C12H12CdI2N2 in No. 15 | r2SCAN+rVV10 | shear modulus 4.7 GPa | Young's modulus 12.5 GPa | Poisson ratio 0.33 | density 2.61 g/cm³ | hydrostatic bulk modulus 11.6 GPa | universal anisotropy index 5.2
Mg2HgTe3 in No. 9 | r2SCAN+rVV10 | elastic constant (C44) 11.3 GPa | elastic constant (C55) 11.4 GPa | elastic constant (C66) 15.0 GPa | elastic constant (C15) 5.0 GPa | elastic constant (C25) -5.3 GPa | elastic constant (C35) -0.2 GPa
UAs2 in No. 62 | DFT (r2SCAN) | states at the Fermi level 0.36 per eV per atom
Mg3ScS4 in No. 139 | DFT (r2SCAN) | magnetic moment 0.00 μB/atom
Y2CuO4 in Cmce | DFT (r2SCAN) | electrons per atom (filled shells, Y 4d) 1.2 | band centre from the valence band top (filled shells, Y 4d) -2.94 eV | electrons per atom (filled shells, Cu 3d) 9.3 | band centre from the valence band top (filled shells, Cu 3d) -2.63 eV | electrons per atom (filled shells, O 2p) 5.0 | band centre from the valence band top (filled shells, O 2p) -2.50 eV
Ti2MoRu in No. 123 | DFT (r2SCAN) | mean Bader basin volume (Ti) 9.8 Å³ | mean Bader basin volume (Mo) 19.4 Å³ | mean Bader basin volume (Ru) 20.9 Å³
CaCu2Al3 in Cmcm | DFT (r2SCAN) | formation energy -0.34 eV/atom
C30H30O4 in P-1 | hybrid DFT (HSE06) | calculated least direct gap 1.80 eV | calculated band gap with spin-orbit coupling 1.75 eV